{"formula": "a-HfO2 with a surface OH coverage of 6.7 per nm²", "case": "reaction Hf(NMe2)4 → HfC8H24N4(H)* (in which the surface's O-H bond parts, with what it took from the surface in brackets; Hf(NMe2)4 = tetrakis(dimethylamido)hafnium) at a full inhibitor layer of 3-hexyne (bound by hexyne + H* → C6H11*; 2.5 per nm²), 1.19 nm² cell, gas at 10 Pa", "xc": "transition-state theory on ωB97M-V//r2SCAN+rVV10", "remark": "not checked against measurements; a product has no bond to the surface, and might desorb; one patch of a glass that a learned potential made; the product can fall back, so it assumes a further step that takes 1 s; with estimated vibrations", "log10 of the net rate per site in s⁻¹ at 150 °C, ignoring competing reactions": -17.3, "log10 of the net rate per site in s⁻¹ at 250 °C, ignoring competing reactions": -18.0, "log10 of the net rate per site in s⁻¹ at 350 °C, ignoring competing reactions": -18.4}
{"formula": "amorphous SiO2 with 4.1 OH per nm²", "case": "reaction O-H* + HfI4 → O-HfI3* + HI at a full inhibitor layer of butylphosphonic acid (bound by BuPO3H2 + OH* → PC4H10O3* + H2O; 3.4 per nm²), less one molecule per cell,, 1.45 nm² cell, gas at 10 Pa", "xc": "transition-state theory on rev-vdW-DF2//r2SCAN+rVV10", "remark": "not checked against measurements; an unconfirmed saddle; one patch of a glass that a learned potential made; the separated products may be too high; the slab has a lower form; with estimated vibrations", "log10 of the net rate per site in s⁻¹ at 150 °C, ignoring competing reactions": -3.8, "log10 of the net rate per site in s⁻¹ at 250 °C, ignoring competing reactions": -0.4, "log10 of the net rate per site in s⁻¹ at 350 °C, ignoring competing reactions": 1.8}
{"formula": "clean Ru(0001) surface", "case": "reaction Ta(NMe2)5 → Ta(NMe2)4* + NMe2* (Ta(NMe2)5 = pentakis(dimethylamido)tantalum) at a full inhibitor layer of bis(dimethylamino)dimethylsilane (bound by SiMe2(NMe2)2 → SiC6H17N2* + ½ H2; 1.9 per nm²), less one molecule per cell,, 1.57 nm² cell, gas at 10 Pa", "xc": "transition-state theory on optB88-vdW//r2SCAN+rVV10", "remark": "not checked against measurements; an unconfirmed saddle; the inhibitors move aside, over an unknown barrier; the product can fall back, so it assumes a further step that takes 1 s; with estimated vibrations", "log10 of the net rate per site in s⁻¹ at 150 °C, ignoring competing reactions": -7.0, "log10 of the net rate per site in s⁻¹ at 250 °C, ignoring competing reactions": -8.7, "log10 of the net rate per site in s⁻¹ at 350 °C, ignoring competing reactions": -10.3}
{"formula": "a-Si3N4 with 4.3 NH2/nm² and 4.3 NH/nm²", "case": "reaction N-H* + Ru(dmpd)2 → N-Ru(dmpd)* + Hdmpd (Ru(dmpd)2 = bis(2,4-dimethylpentadienyl)ruthenium), 1.16 nm² cell, gas at 10 Pa", "xc": "transition-state theory on HSE06-D3(BJ)//r2SCAN+rVV10", "remark": "r2SCAN+rVV10 missed its lab check on sticking probabilities; its edge-sharing tetrahedra may be unusually reactive; one patch of a glass that a learned potential made; the slab has a lower form", "log10 of the net rate per site in s⁻¹ at 150 °C, ignoring competing reactions": -7.0, "log10 of the net rate per site in s⁻¹ at 250 °C, ignoring competing reactions": -4.9, "log10 of the net rate per site in s⁻¹ at 350 °C, ignoring competing reactions": -4.2, "log10 of the net rate per site in s⁻¹ at 450 °C, ignoring competing reactions": -3.8}
{"formula": "clean W(110) surface", "case": "reaction [C5H7O2]* + Zr(NMe2)4 → NMe2* + [C5H7O2]Zr(NMe2)3* (Zr(NMe2)4 = tetrakis(dimethylamido)zirconium) at a full inhibitor layer of acetylacetone (enol) (bound by Hacac → C5H7O2* + ½ H2; 2.7 per nm²), 1.48 nm² cell, gas at 10 Pa", "xc": "transition-state theory on rev-vdW-DF2//r2SCAN+rVV10", "remark": "not checked against measurements; a higher saddle may lie on the way; the product can fall back, so it assumes a further step that takes 1 s; with estimated vibrations", "log10 of the net rate per site in s⁻¹ at 150 °C, ignoring competing reactions": -35.5, "log10 of the net rate per site in s⁻¹ at 250 °C, ignoring competing reactions": -30.1, "log10 of the net rate per site in s⁻¹ at 350 °C, ignoring competing reactions": -26.5}